Task: estimate the r2SCAN+rVV10 result for a vacuum-separated ZrO2 (010) slab containing 6 cation layers and constructed from the monoclinic structure (space group P21/c) (with 2 H2O taken up on each face per 27 Å² cell) (remark: not checked against measurements).
Answer: effective coordination number (ECoN) of cation layer 1, counted from the surface (average of the two surfaces) 6.9, effective coordination number (ECoN) of cation layer 2, counted from the surface (average of the two surfaces) 6.7 and effective coordination number (ECoN) of cation layer 3, counted from the surface (average of the two surfaces) 6.7

Task: estimate the r2SCAN+rVV10 result for a free-standing 6-cation-layer film of hexagonal P-3m1 La2O3 with (01-11) faces (indexed on a 3.9 × 3.9 × 6.1 Å cell, 2×1 cell, with 8 H2O taken up on each face per 55 Å² cell) (remark: not checked against measurements).
Answer: effective coordination number (ECoN) of cation layer 1, counted from the surface (average of the two surfaces) 7.0, effective coordination number (ECoN) of cation layer 2, counted from the surface (average of the two surfaces) 6.1 and effective coordination number (ECoN) of cation layer 3, counted from the surface (average of the two surfaces) 6.0

Task: estimate the r2SCAN+rVV10 result for a freestanding (100)-oriented cubic fluorite CeO2 (Fm-3m) film 6 cation layers thick (with 1 × (O replaced by 2 Cl) on each face per 29 Å² cell) (remark: not checked against measurements).
Answer: effective coordination number (ECoN) of cation layer 1, counted from the surface (average of the two surfaces) 6.5, effective coordination number (ECoN) of cation layer 2, counted from the surface (average of the two surfaces) 7.9 and effective coordination number (ECoN) of cation layer 3, counted from the surface (average of the two surfaces) 8.0

Q: What does r2SCAN+rVV10 give for an unsupported 3-cation-layer HfO2 (011) slab cleaved from the centrosymmetric orthorhombic Pbcn phase (indexed on a 4.9 × 5.7 × 5.2 Å cell, bare) (remark: not checked against measurements; it may have no barrier to the lower form; only metastable)?
A: The effective coordination number in cation layer 1, counted from the surface with the higher vacuum level is 4.3, the effective coordination number in cation layer 2, counted from the surface with the higher vacuum level is 5.3 and the effective coordination number in cation layer 3, counted from the surface with the higher vacuum level is 4.3.

Q: What does r2SCAN+rVV10 give for an unsupported (101) nanosheet comprising 3 cationic layers of t-Hf0.5Zr0.5O2 (P42/nmc) (indexed on a 3.6 × 3.6 × 5.2 Å cell, Hf and Zr in alternate planes, with 4 × (O replaced by 2 F) on each face per 45 Å² cell) (remark: not checked against measurements; it may have no barrier to the lower form; only metastable)?
A: The effective coordination number in cation layer 1, counted from the surface with the higher vacuum level is 6.5, the effective coordination number in cation layer 2, counted from the surface with the higher vacuum level is 7.1 and the effective coordination number in cation layer 3, counted from the surface with the higher vacuum level is 6.4.

Q: What does r2SCAN+rVV10 give for a free-standing α-PbO2-type (Pbcn) SnO2(001) slab with 6 cation layers (indexed on a 4.7 × 5.7 × 5.2 Å cell, 2×1 cell, with 3 HF taken up on each face per 54 Å² cell) (remark: not checked against measurements)?
A: The effective coordination number (ECoN) of cation layer 1, counted from the surface (average of the two surfaces) is 5.6, the effective coordination number (ECoN) of cation layer 2, counted from the surface (average of the two surfaces) is 6.0 and the effective coordination number (ECoN) of cation layer 3, counted from the surface (average of the two surfaces) is 6.0.